First-principles data

Compound, System, Theory, Remark, "d(Si-In) of the new bond, product [Å]", "d(H-In) of the new bond, product [Å]"
"InN (0001) surface, 2×2, In adatoms, otherwise adsorbate-free", "reaction SiH4(g) → SiH3* + H* (dissociative adsorption; SiH3 goes to the In adatom and H to the In rest atom) at an adatom and the nearest rest atom (bare In and bare In), 1.30 nm² slab cell", r2SCAN+rVV10, other bonds change too, 3.07, 1.74